Simulation summary

Task: estimate the r²SCAN result for LaPt3Sb (I4mm).
Answer: reflectivity for light of wavelength 450 nm 46 %, reflectivity for light of wavelength 550 nm 50 %, reflectivity for light of wavelength 633 nm 42 % and reflectivity for light of wavelength 650 nm 40 %

Q: What does r²SCAN give for tetragonal RhIrAl₂ (P4/mmm)?
A: The reflectivity for light of wavelength 450 nm is 42 %, the reflectivity for light of wavelength 550 nm is 44 %, the reflectivity for light of wavelength 633 nm is 46 % and the reflectivity for light of wavelength 650 nm is 47 %.

Task: estimate the r²SCAN result for Ta8Al7 (P42/mnm).
Answer: reflectivity for light of wavelength 450 nm 55 %, reflectivity for light of wavelength 550 nm 56 %, reflectivity for light of wavelength 633 nm 57 % and reflectivity for light of wavelength 650 nm 57 %

Task: estimate the r²SCAN result for LaPt2Sb2 (P4/nmm).
Answer: reflectivity for light of wavelength 450 nm 47 %, reflectivity for light of wavelength 550 nm 51 %, reflectivity for light of wavelength 633 nm 50 % and reflectivity for light of wavelength 650 nm 50 %

Task: estimate the r²SCAN result for monoclinic FeNiP₆ (C2/m).
Answer: reflectivity for light of wavelength 450 nm 49 %, reflectivity for light of wavelength 550 nm 47 %, reflectivity for light of wavelength 633 nm 49 % and reflectivity for light of wavelength 650 nm 48 %

Task: estimate the r²SCAN result for Y2Mg2Cu15 (R-3m).
Answer: reflectivity for light of wavelength 450 nm 58 %, reflectivity for light of wavelength 550 nm 65 %, reflectivity for light of wavelength 633 nm 69 % and reflectivity for light of wavelength 650 nm 72 %

Q: What does r²SCAN give for tetragonal MgNi₅Zn₄ (P4/mmm)?
A: The reflectivity for light of wavelength 450 nm is 42 %, the reflectivity for light of wavelength 550 nm is 57 %, the reflectivity for light of wavelength 633 nm is 62 % and the reflectivity for light of wavelength 650 nm is 63 %.

Q: What does r2SCAN+rVV10 give for rhombohedral potassium ytterbium selenide (R3̄m)?
A: The reflectivity for light of wavelength 450 nm is 19 %, the reflectivity for light of wavelength 550 nm is 13 %, the reflectivity for light of wavelength 633 nm is 10 % and the reflectivity for light of wavelength 650 nm is 9 %.

Task: estimate the r²SCAN result for tetragonal LaY₂Cu₂ (P4/mbm).
Answer: reflectivity for light of wavelength 450 nm 50 %, reflectivity for light of wavelength 550 nm 64 %, reflectivity for light of wavelength 633 nm 67 % and reflectivity for light of wavelength 650 nm 69 %

Q: What does r²SCAN give for orthorhombic Sr₃Au₂Ga₉ (Immm)?
A: The reflectivity for light of wavelength 450 nm is 63 %, the reflectivity for light of wavelength 550 nm is 63 %, the reflectivity for light of wavelength 633 nm is 61 % and the reflectivity for light of wavelength 650 nm is 62 %.

Task: estimate the r²SCAN result for rhombohedral Nb₃W₂Mo₂ (R3̄m).
Answer: reflectivity for light of wavelength 450 nm 58 %, reflectivity for light of wavelength 550 nm 58 %, reflectivity for light of wavelength 633 nm 61 % and reflectivity for light of wavelength 650 nm 62 %

Q: What does r²SCAN give for tetragonal CoNiZn₂ (P4/mmm)?
A: The reflectivity for light of wavelength 450 nm is 51 %, the reflectivity for light of wavelength 550 nm is 58 %, the reflectivity for light of wavelength 633 nm is 64 % and the reflectivity for light of wavelength 650 nm is 65 %.